Calculated properties

[r2SCAN] CsIO3 [Pmn21]: maximum squared thickness-shear coupling factor = 25.0 %, largest thin-film piezoelectric coefficient e31,f = 0.33 C/m², highest figure of merit for piezoelectric energy harvesting = 1.5 GPa